Calculated properties

SrPd2Sn in R-3m / anisotropic Eliashberg theory in r²SCAN / anisotropic Eliashberg T_c (r2SCAN): 0.1 K
BiSn3Hg4Ra8 in P4/mmm / anisotropic Eliashberg theory in r²SCAN / anisotropic Eliashberg T_c (r2SCAN): 1.4 K
Bi2Sc3Se in Fddd / anisotropic Eliashberg theory in r²SCAN / anisotropic Eliashberg T_c (r2SCAN): 0.0 K
orthorhombic dimolybdenum carbide / anisotropic Eliashberg theory in r²SCAN / anisotropic Eliashberg T_c (r2SCAN): 7.1 K; vs experiment: superconducting temperature = 4.05 K (orthorhombic, low-temperature heat capacity)
Mo3Zr3SiC5 in R3m / anisotropic Eliashberg theory in r²SCAN / anisotropic Eliashberg T_c (r2SCAN): 6.3 K
TmZnGa in P63mc / anisotropic Eliashberg theory in r²SCAN / anisotropic Eliashberg T_c (r2SCAN): 0.0 K
MAX-phase GaTi2N / anisotropic Eliashberg theory in r²SCAN / anisotropic Eliashberg T_c (r2SCAN): 0.0 K
AlNb6Ta in I4/mmm / anisotropic Eliashberg theory in r²SCAN / anisotropic Eliashberg T_c (r2SCAN): 10.3 K